First-principles data

AuInAg₂ (space group P4/mmm) by N12 → formation energy -0.03 eV/atom
K₂LaYO₄ (space group P2/m) by BLYP (remark: doubtful: it includes the strain energy of another functional's geometry) → formation energy -2.82 eV/atom
TaPt₂ (space group Immm) by DFT (LDA) → formation energy -0.77 eV/atom
CsKMg₂P₂ (space group P4mm) by DFT (LDA) → formation energy -0.70 eV/atom
LaMgGa₂Al (space group I4̄m2) by DFT-r2SCAN → formation energy -0.56 eV/atom
LuNbS₂O₂ (space group C2) by r2SCAN+D3(BJ) (remark: doubtful: it includes the strain energy of another functional's geometry) → formation energy -2.36 eV/atom
TaMnIrAl (space group F4̄3m) by DFT-r2SCAN → formation energy -0.62 eV/atom
LaCuOS (space group Cmme) by MS0 → formation energy -2.16 eV/atom
CdZn₃Ge₂O₈ (space group R3̄m) by DFT-PBEsol → formation energy -1.48 eV/atom
Sr₂PtZn (space group R3m) by PET-OMAD-S (machine-learned potential) → formation energy -0.58 eV/atom
Ti2PdNiZn2In2 (space group P-4m2) by BEEF-vdW → formation energy -0.23 eV/atom
LaSc2AlN4 (space group Pmmm) by SevenNet-0 (machine-learned potential) → formation energy -1.45 eV/atom
BaSrLaTaO₆ (space group Cm) by WC (remark: doubtful: it includes the strain energy of another functional's geometry) → formation energy -3.14 eV/atom
BaIr₂Cd (space group R3̄m) by PET-OMat-S (machine-learned potential) → formation energy -0.02 eV/atom
Ca2VO4 (space group Fd-3m) by DFT (LDA) (remark: doubtful: it includes the strain energy of another functional's geometry) → formation energy -2.92 eV/atom
CaAc₂O₄ (space group I4/mmm) by DFT-r2SCAN → formation energy -3.26 eV/atom
NbNi (space group P4/mmm) by RPA@r2SCAN → formation energy -0.14 eV/atom [expt.: NbNi (phase not stated): formation enthalpy -45.2 kJ/mol, or -0.234 eV/atom]
ZrSe₅ (space group Cmcm) by rVV10 → formation energy -0.65 eV/atom
Al₄SnSiTe₂ (space group I4̄) by DFT-PBEsol → formation energy -0.07 eV/atom
Fr₂PI₄Br (space group I4mm) by DFT-HSE06 → formation energy -0.98 eV/atom
Hf₄InGa (space group C2/m) by DFT-PBEsol → formation energy -0.26 eV/atom
IrRh₂Pt (space group I4/mmm) by OFR2 (remark: doubtful: it includes the strain energy of another functional's geometry) → formation energy -0.02 eV/atom
Sn₇C₃ (space group Imm2) by SG4 → formation energy 0.60 eV/atom
Sr₂AgAuPd₂Si₄ (space group C222) by DFT-r2SCAN → formation energy -0.58 eV/atom
TiTaW2 (space group F-43m) by DFT-r2SCAN → formation energy -0.02 eV/atom
TaZrTi₂N₄ (space group Pmm2) by DFT-HSE06 (remark: doubtful: it includes the strain energy of another functional's geometry) → formation energy -1.58 eV/atom
YSc₂S₃ (space group P3̄m1) by DFT-HSE06 → formation energy -2.08 eV/atom
HfCu₃Se₃S (space group R3m) by DFT-r2SCAN → formation energy -0.65 eV/atom
half-Heusler TiIrAs (space group F4̄3m) by mBEEF → formation energy -0.97 eV/atom
HgGa₂Se₂ (space group R3̄m) by DFT-r2SCAN → formation energy -0.52 eV/atom
In₃Ga₃AlAs₇ (space group R3m) by MACE-MPA-0 (machine-learned potential) → formation energy -0.30 eV/atom
CsNdSe₂ (space group R3̄m) by SevenNet-l3i5 (machine-learned potential) → formation energy -1.74 eV/atom